## 4H-SiC (P6_3mc, hexagonal), Se substituting for C (Se_C), at the 2b Wyckoff position with 4 Si nearest neighbours, average distance 1.88 Å
DD-RSH-CAM results
remark: this charge state isn't settled
distance from the Se atom to its nearest neighbour, Si (charge +2): 2.24 Å
displacement of the Se atom from the lattice site (charge +2): 0.01 Å
distance from the Se atom to its nearest neighbour, Si (charge 0): 2.25 Å
displacement of the Se atom from the lattice site (charge 0): 0.07 Å